Computed values

According to r2SCAN meta-GGA, a (110) slab of intermetallic CoCuAl in F-43m, cubic (9.8 Å film) (remark: doubtful: the cells may differ in a second way, such as a distortion that only some of them made, so their differences needn't come from the stated change) has a vacuum work function of 4.07 eV.
According to WC, a (010)-cut slab of intermetallic PdIn<sub>2</sub> (about 7 Å thick ({100} on the underlying tetragonal axes), with Sn for the outermost In) has a vacuum work function of 4.14 eV.
At the r2SCAN meta-GGA level, a (001) slab of tin ditelluride in Pa-3, cubic (11.2 Å film) (remark: doubtful) shows a vacuum work function of 4.12 eV.
According to RPBE, a (100)-cut slab of indium monobismuthide (about 10 Å thick, with Sb for the outermost Bi) has a vacuum work function of 3.93 eV.
At the r2SCAN meta-GGA level, a (001) slab of selenium monosulfide in P4/mmm, tetragonal (16.5 Å film) shows a vacuum work function of 5.60 eV.
At the GGA-PBEsol level, a (11-20) slab of BrCo<sub>2</sub>P in P-6m2, hexagonal (6.5 Å film) shows a vacuum work function of 4.78 eV.
According to GGA-PBEsol, a (100) slab of C54 titanium digermanide (5.0 Å film) has a vacuum work function of 4.03 eV.
At the r2SCAN+SOC level, a (100) slab of intermetallic TaMo<sub>2</sub> in Fmmm, orthorhombic (9.5 Å film) shows a vacuum work function of 3.90 eV.